Simulation summary

| Crystal | Space group | System | Theory | Mean isomer shift δ with respect to metallic iridium [mm/s] |
|---|---|---|---|---|
| Sr2Ir2Zn3Ga | Cm, monoclinic | 193Ir Mössbauer spectrum | r2SCAN | 0.90 |